Task: estimate the r²SCAN result for Co2Ni5 (C2/c).
Answer: compression modulus 222 GPa

Task: estimate the r²SCAN result for Fe3Pd8 (C2/m).
Answer: enthalpy of formation -0.15 eV/atom

Q: What does r²SCAN give for ZnAlPS (R3m)?
A: The average volume per atom is 20.1 A^3/atom.

Q: What does r²SCAN give for HfMnSb2 (P-3m1)?
A: The strain at ultimate tensile strength (UTS) is 26 % and the ideal tensile strength along the c axis is 13.52 GPa.